Simulation summary

PET-OMat-S (machine-learned potential) gives Ge substituting for Al (site 2 of 2) in Ti4CuAl3 (P4/mmm) (1 in 12) a substitution energy E$_{sub}$ of -0.23 eV.

PET-OMat-S (machine-learned potential) predicts that Sb_Zn (next to 3 S and 1 Te) in Zn₄SSeTe₂ (R3m, rhombohedral) (on 1 of 16 sublattice sites) has a substitution energy E$_{sub}$ of 2.05 eV.

vdW-DF2 predicts that a Ba$_\text{La}$ center in cubic SrLaAuIn (F$\bar{4}$3m, #216) (1/8 substitution) (remark: doubtful: it includes the strain energy of another functional's geometry) has a substitution energy E$_{sub}$ of 0.05 eV.

DFT-PBEsol predicts that an In$_\text{Sb}$ center in hexagonal Ca$_5$Sb$_3$ (P6$_3$/mcm, #193) (1/12 substitution) has a substitution energy E$_{sub}$ of 1.71 eV.

DFT-r2SCAN predicts that Ge substituting for Sb in Ti4C2SbP (P-6m2) (1 in 4) has a substitution energy E$_{sub}$ of -0.56 eV.

DFT-PBEsol predicts that a C$_\text{O}$ center (next to 1 In and 2 Ta) in wolframite InTaO$_4$ (P2/c, #13) (1/16 substitution) has a substitution energy E$_{sub}$ of 8.43 eV.

WC gives a Ta$_\text{Hf}$ center in cubic HfFe$_4$Pt (F$\bar{4}$3m, #216) (1/4 substitution) (remark: doubtful: it includes the strain energy of another functional's geometry) a substitution energy E$_{sub}$ of 0.46 eV.

BLYP gives a Sn$_\text{Ti}$ center in rhombohedral TiGaF$_6$ (R$\bar{3}$, #148) (1/4 substitution) (remark: doubtful: it includes the strain energy of another functional's geometry) a substitution energy E$_{sub}$ of 3.41 eV.

DFT-r2SCAN gives a Mo$_\text{Gd}$ center (site 2 of 2) in bixbyite Gd$_2$O$_3$ (1/16 substitution) a substitution energy E$_{sub}$ of 5.97 eV.

r2SCAN+SOC predicts that a Ga$_\text{B}$ center (next to 1 C) in rhombohedral B$_6$C (R$\bar{3}$m, #166) (1/48 substitution) has a substitution energy E$_{sub}$ of 3.62 eV.

SevenNet-l3i5 (machine-learned potential) predicts that a Co$_\text{Ir}$ center in orthorhombic IrNiCu$_2$Al$_4$ (Cmm2, #35) (1/4 substitution) has a substitution energy E$_{sub}$ of 1.16 eV.

DFT-HSE06 gives Zn substituting for Ga (site 6 of 7) in Ga7P6As (R3m) (1 in 21) (remark: doubtful: it includes the strain energy of another functional's geometry) a substitution energy E$_{sub}$ of 1.20 eV.

PET-MAD-S 1.6 (machine-learned potential) predicts that Cu substituting for Pt in Y4PtAl3 (Pmm2) (1 in 4) has a substitution energy E$_{sub}$ of 2.31 eV.

DFT-PBEsol gives a Mn$_\text{Al}$ center in alpha-Al$_2$O$_3$ (1/16 substitution) a substitution energy E$_{sub}$ of 4.33 eV.

TPSS predicts that V substituting for Ti (12-fold site) in Ti3B2 (P4/mbm) (1 in 18) (remark: doubtful: it includes the strain energy of another functional's geometry) has a substitution energy E$_{sub}$ of -0.21 eV.

DFT-HSE06 predicts that a Ti$_\text{Nb}$ center in rhombohedral CsNbCl$_6$ (R$\bar{3}$m, #166) (1/4 substitution) (remark: doubtful: it includes the strain energy of another functional's geometry) has a substitution energy E$_{sub}$ of 1.24 eV.